DFT-LDA run on Ta2SSe3 in P3m1, As substituting for Se (site 3 of 3), 1 in 12 (remark: doubtful) finished: DOS within ~0.4 eV of EF = 0.654 states/eV per atom
DFT (PBE) run on SnPtSSe3 in P3m1, point defect V_Sn^0, 24-atom supercell finished: DOS within ~0.4 eV of EF = 0.467 states/eV per atom
optB88-vdW run on Sc2Ta2Al3 in Cmmm, point defect Al_Sc^0, 28-atom supercell finished: DOS within ~0.4 eV of EF = 0.544 states/eV per atom
r2SCAN+rVV10 run on WCr2P3 in P-6m2, point defect Nb_Cr, 1 out of 8 finished: DOS within ~0.4 eV of EF = 0.500 states/eV per atom
vdW-DF-cx run on TaNI in P3m1 finished: DOS within ~0.4 eV of EF = 0.490 states/eV per atom
r2SCAN meta-GGA run on ordered W0.5Mo0.5 in Cmmm finished: DOS within ~0.4 eV of EF = 0.507 states/eV per atom
DFT (PBE) run on WReS2Se2 in Pm finished: DOS within ~0.4 eV of EF = 0.392 states/eV per atom
revTPSS run on hexagonal pentatantalum trisilicide, point defect Sc_Ta (8-fold site), 1 out of 20 finished: DOS within ~0.4 eV of EF = 0.654 states/eV per atom
DFT (PBE) run on Li2FeCoP2 in P-4m2, Cu substituting for Li, 1 in 8 finished: DOS within ~0.4 eV of EF = 0.318 states/eV per atom
r2SCAN meta-GGA run on ScNbC2 in R-3m, point defect Sc_Nb^0, 28-atom supercell finished: DOS within ~0.4 eV of EF = 0.220 states/eV per atom
DFT (PBE) run on In2NAs in P3m1, point defect Si_N (site 1 of 2), 12.5% Si doping finished: DOS within ~0.4 eV of EF = 0.149 states/eV per atom
DFT (PBEsol) run on FeRu2Co3Ni6 in Cm finished: DOS within ~0.4 eV of EF = 1.389 states/eV per atom, spin polarisation in the vicinity of the Fermi level = -31.95 %, highest spin moment of any atom = 2.239 μ_B, mixing energy relative to FeCoNi2 and RuCoNi2 in the R3m structure = -9.922 meV atom⁻¹
DFT-LDA run on MoSiC2 in P-4m2, point defect Al_Mo, 1 out of 8 finished: DOS within ~0.4 eV of EF = 0.589 states/eV per atom
LAK run on SnGe in F-43m finished: DOS within ~0.4 eV of EF = 0.035 states/eV per atom
PBEsol+SOC run on insizwaite (platinum dibismuthide), point defect Ag_Pt, 25% Ag doping finished: DOS within ~0.4 eV of EF = 0.435 states/eV per atom
r2SCAN+rVV10 run on Co2P (dicobalt phosphide) in I4/mmm, point defect V_Co^0, (001)-oriented, in-plane biaxial strain of +1.5%, supercell size 24 atoms finished: DOS within ~0.4 eV of EF = 0.565 states/eV per atom